Calculated properties

According to r2SCAN ΔSCF on r2SCAN+rVV10 geometries, a surface W atom (bonded to O and 10 W, and to C of the adsorbate; 1.1 Å below the adsorbate-free surface's top heavy atom) beside reacted HCOOH (split into CH2O (on W) and O (on W)) on W(110), with half a layer of O in threefold hollows (2×1) (coverage 0.88 per nm²) (remark: its lab check passed, but had no case like this; other products may be lower) has a core-level W 4f7/2 binding energy (from the Fermi level, calibrated to one measured line) of 31.32 eV, a core-level W 4f7/2 binding-energy shift (relative to the substrate's own line) of -0.07 eV, an initial-state part of the W 4f7/2 shift (relative to the substrate's own line) of -0.02 eV and a final-state (screening) part of the W 4f7/2 shift (relative to the substrate's own line) of -0.05 eV.